## Cd2Hg3Zn2Te7 in Cm, neutral Te vacancy (site 2 of 7), 42-atom cell
r²SCAN results
mean radial displacement of the defect's first coordination shell (positive outward): -0.212 angstrom
maximum host-atom displacement: 2.377 angstrom

## hexagonal WSTe in P6̄m2, neutral tungsten vacancy (next to 6 S), 24-atom cell
r2SCAN+D3(BJ) results
mean radial displacement of the defect's first coordination shell (positive outward): 0.082 angstrom
maximum host-atom displacement: 0.121 angstrom

## triclinic Rh₃LaMg₉ in P1̄, neutral rhodium vacancy (next to 10 Mg), 26-atom cell
r²SCAN results
mean radial displacement of the defect's first coordination shell (positive outward): 0.087 angstrom
maximum host-atom displacement: 0.189 angstrom

## Mg6Ag2Ga in P-3m1, neutral Mg vacancy (next to 3 Ag, 1 Ga and 10 Mg), 36-atom cell
r²SCAN results
mean radial displacement of the defect's first coordination shell (positive outward): -0.162 angstrom
maximum host-atom displacement: 1.753 angstrom

## Sr2Au4ZnGe3 in P-4m2, neutral Au vacancy (site 2 of 3), 30-atom cell
r²SCAN results
mean radial displacement of the defect's first coordination shell (positive outward): 0.004 angstrom
maximum host-atom displacement: 0.157 angstrom

## monoclinic HfCrCN in Cm, neutral carbon vacancy, 32-atom cell
r²SCAN results
mean radial displacement of the defect's first coordination shell (positive outward): 0.062 angstrom
maximum host-atom displacement: 0.089 angstrom

## hexagonal GaPt₂Mg in P6₃/mmc, neutral magnesium on the gallium site, 32-atom cell
r²SCAN results
mean radial displacement of the defect's first coordination shell (positive outward): 0.062 angstrom
maximum host-atom displacement: 0.063 angstrom

## triclinic Al₃CuY₃ in P1̄, neutral copper on the aluminum site (next to 3 Cu), 28-atom cell
r²SCAN results
mean radial displacement of the defect's first coordination shell (positive outward): 0.026 angstrom
maximum host-atom displacement: 0.168 angstrom

## trigonal WNbSiC₃ in P3m1, neutral silicon on the tungsten site, 24-atom cell
r²SCAN results
mean radial displacement of the defect's first coordination shell (positive outward): -0.224 angstrom
maximum host-atom displacement: 0.280 angstrom

## orthorhombic Bi₆Ca₄O₁₃ in Amm2, neutral oxygen vacancy (site 1 of 5), 46-atom cell
r²SCAN results
mean radial displacement of the defect's first coordination shell (positive outward): -0.318 angstrom
maximum host-atom displacement: 0.341 angstrom

## monoclinic Zn₄Cd₂S₃Se₃ in Pm, neutral sulfur vacancy (site 2 of 3), 24-atom cell
r²SCAN results
mean radial displacement of the defect's first coordination shell (positive outward): -0.125 angstrom
maximum host-atom displacement: 1.128 angstrom

## MnBi2Te4 in P-1, neutral Bi vacancy (7-fold site), 28-atom cell
r²SCAN results
remark: not the ground state
mean radial displacement of the defect's first coordination shell (positive outward): 0.016 angstrom
maximum host-atom displacement: 0.370 angstrom

## cubic Rh₆Sc₂B in Fm3̄m, neutral rhodium on the scandium site, 36-atom cell
r²SCAN results
mean radial displacement of the defect's first coordination shell (positive outward): -0.068 angstrom
maximum host-atom displacement: 0.068 angstrom

## rhombohedral AlAu₄ScMg₂ in R3̄m, neutral scandium vacancy, 32-atom cell
r²SCAN results
mean radial displacement of the defect's first coordination shell (positive outward): -0.011 angstrom
maximum host-atom displacement: 0.137 angstrom

## tetragonal Rh₂CaGeP in I4mm, neutral phosphorus on the germanium site, 25-atom cell
r²SCAN results
mean radial displacement of the defect's first coordination shell (positive outward): -0.071 angstrom
maximum host-atom displacement: 0.075 angstrom

## tetragonal Ir₃Mg in I4/mmm, neutral magnesium vacancy, 32-atom cell
r²SCAN results
mean radial displacement of the defect's first coordination shell (positive outward): -0.056 angstrom
maximum host-atom displacement: 0.062 angstrom